1. Al2I8Mn (space group C2/m): r2SCAN+U+rVV10 EFG tensor eigenvalue Vzz for Mn 1.82 ×10²¹ V/m², EFG asymmetry parameter η at the Mn site 0.01, magnitude of CQ(Mn) 14.5 MHz, position of the highest-frequency peak in the manganese NQR spectrum 4.36 MHz, EFG tensor eigenvalue Vzz for Al -1.03 ×10²¹ V/m², EFG asymmetry parameter η at the Al site 0.69
2. CrPd3Ti4 (space group P4/mmm): r²SCAN EFG tensor eigenvalue Vzz for Cr 4.87 ×10²¹ V/m², EFG asymmetry parameter η at the Cr site 0.00, magnitude of CQ(Cr) 17.7 MHz, position of the highest-frequency peak in the chromium NQR spectrum 8.83 MHz
3. NiO6PbTl2 (space group C2): r2SCAN+U EFG tensor eigenvalue Vzz for Tl -27.5 ×10²¹ V/m², EFG asymmetry parameter η at the Tl site 0.25, EFG tensor eigenvalue Vzz for Pb 13.9 ×10²¹ V/m², EFG asymmetry parameter η at the Pb site 0.49, EFG tensor eigenvalue Vzz for Ni 8.17 ×10²¹ V/m², EFG asymmetry parameter η at the Ni site 0.05
4. Ta6CrFe5 (space group Cmmm): r²SCAN EFG tensor eigenvalue Vzz for Cr -0.22 ×10²¹ V/m², EFG asymmetry parameter η at the Cr site 0.72, magnitude of CQ(Cr) 0.793 MHz, position of the highest-frequency peak in the chromium NQR spectrum 0.429 MHz
5. Ba3BiPd8 (space group R3m): r²SCAN EFG tensor eigenvalue Vzz for Bi 4.34 ×10²¹ V/m², EFG asymmetry parameter η at the Bi site 0.00, magnitude of CQ(Bi) 44.3 MHz, position of the highest-frequency peak in the bismuth NQR spectrum 7.39 MHz
6. Ni3Rh3Ta2 (space group Pmmm): r²SCAN EFG tensor eigenvalue Vzz for Ta 1.72 ×10²¹ V/m², EFG asymmetry parameter η at the Ta site 0.62, magnitude of CQ(Ta) 132 MHz, position of the highest-frequency peak in the tantalum NQR spectrum 27.0 MHz
7. C2CoLa (space group Amm2): r²SCAN EFG tensor eigenvalue Vzz for La -13.0 ×10²¹ V/m², EFG asymmetry parameter η at the La site 0.14, magnitude of CQ(La) 64.7 MHz, position of the highest-frequency peak in the lanthanum NQR spectrum 13.8 MHz, EFG tensor eigenvalue Vzz for Co 10.6 ×10²¹ V/m², EFG asymmetry parameter η at the Co site 0.28
8. Cs2Nb2O7Sr (space group C2/m): r²SCAN EFG tensor eigenvalue Vzz for Cs 8.25 ×10²¹ V/m², EFG asymmetry parameter η at the Cs site 0.01, magnitude of CQ(Cs) 0.684 MHz, position of the highest-frequency peak in the cesium NQR spectrum 0.147 MHz, EFG tensor eigenvalue Vzz for Sr 0.67 ×10²¹ V/m², EFG asymmetry parameter η at the Sr site 0.33
9. BClSe (space group C2/m): r2SCAN+rVV10 EFG tensor eigenvalue Vzz for B 2.35 ×10²¹ V/m², EFG asymmetry parameter η at the B site 0.10, magnitude of CQ(B) 2.31 MHz, position of the highest-frequency peak in the boron NQR spectrum 1.16 MHz, EFG tensor eigenvalue Vzz for Se 23.9 ×10²¹ V/m², EFG asymmetry parameter η at the Se site 0.36
10. Ga5RhY (space group P4/mmm): r²SCAN EFG tensor eigenvalue Vzz for Y -1.73 ×10²¹ V/m², EFG asymmetry parameter η at the Y site 0.00
11. La2CoInBi (space group P4/mmm): r2SCAN+rVV10 EFG tensor eigenvalue Vzz for La 12.5 ×10²¹ V/m², EFG asymmetry parameter η at the La site 0.89, magnitude of CQ(La) 62.2 MHz, position of the highest-frequency peak in the lanthanum NQR spectrum 12.2 MHz, EFG tensor eigenvalue Vzz for Co -14.2 ×10²¹ V/m², EFG asymmetry parameter η at the Co site 0.00
12. Mg8NiPt2 (space group C2/m): r²SCAN EFG tensor eigenvalue Vzz for Ni -1.48 ×10²¹ V/m², EFG asymmetry parameter η at the Ni site 0.22, magnitude of CQ(Ni) 5.79 MHz, position of the highest-frequency peak in the nickel NQR spectrum 2.92 MHz